DFT results

DD-PBE0 on HSE06 geometries predicts that Zr on Hf's site next to interstitial Cu in monoclinic HfO2 in P21/c (charge +2, spin 1/2, about C1 symmetry, nucleus: Hf with 7 O at 2.04 to 2.23 Å and 1 Cu at 2.55 Å, 2.55 Å from the atom with the most spin, the lower in isotropic coupling's size of 2 such) (remark: hardly checked against measurements for such a metal; the isotropic part lacks core polarization) has a ¹⁷⁷Hf isotropic hyperfine parameter a_iso of -5.45 MHz and a dipolar ¹⁷⁷Hf hyperfine coupling constant T (A∥ = a_iso + 2T) of -0.31 MHz.